Q: What does optB88-vdW give for Ir3Zn [I4/mmm]?
A: The density of states within about 0.4 eV of the Fermi level is 0.618 states/eV per atom.

Q: What does DFT (PBEsol) give for the (100) ordered Sb2Se1.5Te1.5 surface [Immm, #71] (film thickness 8.5 Å) (remark: doubtful)?
A: The work function is 4.5 eV.

Task: estimate the r2SCAN+SOC result for SrAgCuGe2 [I-4m2, #119].
Answer: energy of formation -0.3 eV/atom

Task: estimate the PBEsol+D3 result for a neutral As monovacancy (V_{As}) in Ga4NP2As [P-4m2, #115] (32-atom supercell, referenced to the pure elements) (remark: doubtful: it includes the strain energy of another functional's geometry).
Answer: defect formation energy 2.6 eV

Q: What does vdW-DF-cx give for a 2D form of ScHfTe4 [P2/m, #10] (1L)?
A: The calculated band gap is 0.0 eV.

Task: estimate the DFT (PBEsol) result for a neutral Pd monovacancy (V_{Pd}) (6-fold site) in Sr3Pd7Si2 [C2/m, #12] (supercell size: 36 atoms).
Answer: density of states within about 0.4 eV of the Fermi level 0.430 states/eV per atom

Q: What does DFT (LDA) give for HfSeH2 [R-3m, #166]?
A: The calculated smallest direct gap is 0.717 eV.

Q: What does DFT (PBEsol) give for a (100)-oriented film of HfWSi (about 10 Å thick, with tantalum in place of the outermost hafnium)?
A: The density of states within about 0.2 eV of the Fermi level is 0.684 states/eV per atom.

Task: estimate the MACE-MPA-0 (machine-learned potential) result for neutral Li at an interstitial site (Li_{i}) in SnSiO3 [R-3, #148] (30-atom supercell, referenced to the pure elements).
Answer: defect formation energy -0.7 eV

Task: estimate the LDA (VWN) result for Fe4CoAl2 [R-3m, #166].
Answer: net moment 1.0 μB/atom

Q: What does AM05 give for Mg2Sc2Ag3Zn [P-4m2, #115] (remark: doubtful: it includes the strain energy of another functional's geometry)?
A: The energy of formation is -0.3 eV/atom.

Q: What does r2SCAN+rVV10 give for the (001) TiV3 surface [Cmcm, #63] (film thickness 6.3 Å)?
A: The surface energy is 2.6 J/m2.